GaB4As3PSb in P1, -1.6% uniaxial strain along [100] | TASK | computed smallest direct gap 2.464 eV
barium titanium tin oxide Ba2TiSnO6 in Fm-3m, external pressure of 3 GPa | CAM-B3LYP | computed smallest direct gap 8.012 eV
Y2Sc2AlN5 in R3m | DFT (LDA) (remark: doubtful: the gap is so narrow that the bands may be crossed or inverted) | computed smallest direct gap 0.903 eV
PbGeSi2O8 in Immm | DFT-HSE06 | computed smallest direct gap 3.552 eV | hole mass (harmonic mean over directions) 1.421 m_e
Ca2CdZnTe4 in I-4 | r2SCAN+D4 | computed smallest direct gap 2.532 eV
Cs2FBr in R-3m | GW (G0W0@r2SCAN) | computed smallest direct gap 7.135 eV
strontium yttrium silver selenide Sr2YAgSe4 in P2/m | DFT-HSE06 | computed smallest direct gap 2.167 eV
ordered In0.5Al0.5Sb in P3m1 | N12 | computed smallest direct gap 0.378 eV